First-principles data

monoclinic RbBSe3 in P2_1/c, No. 14, (100) in-plane biaxial strain of +0.8% by GGA-PBEsol -> mean electron mass 0.89 electron masses
monoclinic Na2MgGeO4 in C2/m, No. 12 by PBE0@PBE -> calculated smallest direct gap 5.279 eV
tetragonal CaSnCdO3 in P4mm, No. 99 by rev-vdW-DF2 -> energy of formation -1.69 eV per atom
Mo4AlS8 in F-43m by r²SCAN -> density of states within about 0.4 eV of the Fermi level 0.439 states/eV per atom, spin polarisation near the Fermi level -29.12 %, largest spin moment on one atom 0.225 μB